Computed values

We ran DD-PBE0 on HSE06 geometries on a silicon–germanium divacancy in zinc-blende SiGe (an ordered alloy, charge -3, spin 1/2, about C1 symmetry, nucleus: Ge with 3 Si at 2.42 to 2.44 Å, with the most spin) (remark: sensitive to the k-mesh; the isotropic part lacks core polarization) and found that its isotropic ⁷³Ge hyperfine coupling a is -160 MHz and its axial ⁷³Ge hyperfine coupling b (A∥ = a + 2b) is -9.07 MHz.